DFT results

| Formula | Space group | Theory | Magnetic moment [μB/atom] |
|---|---|---|---|
| Ca2FeNi16 | R3m | r2SCAN | 0.66 |
| Al2SrTe4 | I422 | r2SCAN | 0.00 |
| Ti2CrO5 | P-1 | r2SCAN+U | 0.00 |
| rhombohedral TiBaO3 | - | r2SCAN | 0.00 |